First-principles data

We ran GLLB-SC on monoclinic AuCaGeNaS4 in C2, No. 5 (biaxial ε∥ = -3%, (010) plane) and found that its electron effective mass m* is 0.59 m_e.

We ran SCAN+rVV10 on rhombohedral MgCN2 (magnesium cyanamide) in R-3m, No. 166 (biaxial ε∥ = -1%, (11-20) plane) (remark: doubtful) and found that its electron effective mass m* is 0.93 m_e.

When monoclinic ordered Ga0.25Al0.75As0.5P0.5 in Pm, No. 6 is calculated with DFT (PBEsol) (remark: doubtful), the electron effective mass m* is 0.33 m_e.

We ran rev-vdW-DF2 on orthorhombic CClN in Imm2, No. 44 (remark: doubtful) and found that its electron effective mass m* is 1.12 m_e.

When monoclinic CaMg5Se6 in C2/m, No. 12 (biaxial ε∥ = +0.8%, (100) plane) is calculated with WC, the electron effective mass m* is 0.34 m_e.

We ran rev-vdW-DF2 on trigonal ZrMo2O8 (zirconium molybdate) in P-3m1, No. 164 (external pressure of 4.5 GPa) and found that its electron effective mass m* is 0.86 m_e.

We ran mTASK on C6H4N2O in P21/c (at 2 GPa) (remark: doubtful) and found that its electron effective mass m* is 4.49 m_e.

We ran r2SCAN meta-GGA on rhombohedral Fr4HgP2 in R-3m, No. 166 and found that its electron effective mass m* is 0.25 m_e.